Simulation summary

Crystal	Case	Method	Remark	Result
Si(100)-2×1:H, with a single H on every dimer atom	reaction MoCl5 → MoCl4* + Cl* (opening one of the surface's Si-Si bonds), surface cell area 1.18 nm²	rev-vdW-DF2//r²SCAN+rVV10	not checked against measurements	reaction energy (from the separated reactants to the adsorbed products) -0.63 eV
an isolated pair of neutral Xe and Bi atoms	lowest electronic state found, spin-unrestricted	scalar-relativistic PBE0	unlike r2SCAN's	net number of unpaired spins (0.7 Å apart) 7; net number of unpaired spins (0.8 Å apart) 5; net number of unpaired spins (0.9 Å apart) 3; net number of unpaired spins (2.8 Å apart) 1